Computed values

- cubic Li1 Rh2 Sn1 (#225): r²SCAN ΔE<sub>f</sub> -0.59 eV per atom
- orthorhombic Bi4 O7 (#63), NSP calculation: r2SCAN+rVV10 calculated density 9.67 g/cm³, cohesive energy 3.96 eV per atom